First-principles data

FePt4Zn (P4/mmm) by DFT-LDA -> E_f -0.3 eV per atom
SrFeAl2 (Cmcm) by r2SCAN meta-GGA (remark: not the ground state) -> E_f -0.1 eV per atom
Co4PtNi5 (C2/m) by BEEF-vdW (remark: doubtful: it includes the strain energy of another functional's geometry) -> E_f 0.0 eV per atom
CsTaH6 (R-3) by MS-PBEl -> E_f 0.4 eV per atom
Mg2Pb2S3Se (Cmm2) by GAM -> E_f -0.6 eV per atom
Ta4Ru5Al (P4/mmm) by BEEF-vdW -> E_f -0.5 eV per atom
Ti6RuTeSe (P-62m) by DFT (PBEsol) -> E_f -0.6 eV per atom
BaSmPt4 (F-43m) by r2SCAN meta-GGA -> E_f -0.9 eV per atom
ZrPt2S2Se4 (P3m1) by vdW-DF (remark: doubtful: it includes the strain energy of another functional's geometry) -> E_f -0.7 eV per atom
HfZrO4 (Pc) by SevenNet-0 (machine-learned potential) -> E_f -3.5 eV per atom
Hg2Sn2TeSSe2 (Cm) by r2SCAN+rVV10 (remark: doubtful: it includes the strain energy of another functional's geometry) -> E_f -0.2 eV per atom
C10H6P4O4 (Fmmm) by DFT-LDA (remark: doubtful: it includes the strain energy of another functional's geometry) -> E_f -0.2 eV per atom
Y3Rh2ZnIn3 (P-62m) by PET-OMat-S (machine-learned potential) -> E_f -0.6 eV per atom
BaRuGa6 (P4/mmm) by HSE06 hybrid DFT (remark: doubtful: it includes the strain energy of another functional's geometry) -> E_f -0.4 eV per atom
Cs2CeI6 (P-3m1) by PET-OMat-S (machine-learned potential) -> E_f -1.5 eV per atom
Ag2CdSiSTe3 (P1), P1 order with 50% unlike pairs by DFT (PBEsol) -> E_f -0.2 eV per atom